| Crystal | Space group | Theory | Density of states within about 0.4 eV of the Fermi level [states/eV per atom] |
|---|---|---|---|
| orthorhombic LiNaPo$_{2}$Se$_{2}$S$_{2}$ | No. 22 | TM | 0.227 |
| hexagonal CuNi | No. 194 | BEEF-vdW | 1.097 |
| hexagonal SnGaCu$_{6}$ | No. 187 | r²SCAN-L | 0.291 |
| monoclinic Hg$_{2}$Ca$_{3}$As$_{4}$ | No. 12 | DFT (PBEsol) | 0.148 |
| tetragonal Ir$_{2}$TiScLa | No. 119 | AM05 | 0.911 |
| orthorhombic Bi$_{3}$Ca$_{5}$O | No. 69 | DFT (PBEsol) | 0.239 |
| tetragonal In$_{3}$PtBa | No. 129 | r²SCAN+SOC | 0.468 |
| orthorhombic RhMo$_{2}$Nb | No. 40 | r²SCAN+SOC | 1.046 |